Simulation summary

compound & case & theory & remark & result \\
\hline
P-doped silica glass (PSG, atomic P/Si = 1/8, Si₃₂P₄O₇₄ supercell) & reaction P-O + H2O → P-OH + H-O of one molecule with one P-O bond, pre-reaction complex at a representative 1.59 Å P–O bond, attacked P coordinated by 4 O, leaving O by 2 P at 133° to that bond & r²SCAN+rVV10 & the glass is a bond-switching model & Bader charge of the attacked P 3.79 e; Bader charge of the leaving O -1.57 e; Bader charge of the molecule's O -1.27 e; Bader charge of the transferred H 0.61 e \\
BPSG oxide with atomic ratios B/Si = 3/14 and P/Si = 2/14 (simulation cell Si₂₈B₆P₄O₇₅) & reaction P=O + H2O → P(OH)-OH of one molecule with one P=O bond, at one 1.46 Å bond picked for a low transition state, with the attacked P bonded to 4 O, and the double bond's O to 1 P, with the molecule beside it, before it reacts & r²SCAN+rVV10 & the glass is a bond-switching model & Bader charge of the attacked P 3.75 e; Bader charge of the double bond's O -1.47 e; Bader charge of the molecule's O -1.31 e; Bader charge of the transferred H 0.68 e \\